We ran LDA on cubic Ba₂NbIrO₆ (space group Fm3̄m, #225) and found that its formation energy per atom is -2.81 eV atom⁻¹. When VAg5Zn4 (space group P4/mmm) is calculated with r2SCAN+rVV10, the total magnetic moment per atom is 0.21 Bohr magnetons per atom. We ran LAK on Hf2TaSi2 (space group P4/mbm) and found that its density of states within about 0.2 eV of the Fermi energy is 0.319 states/eV per atom. When monoclinic AlBNP (space group C2/m, #12) (under 15 GPa) is calculated with MN15-L, the reciprocal of the direction-averaged inverse hole effective mass is 0.537 m₀.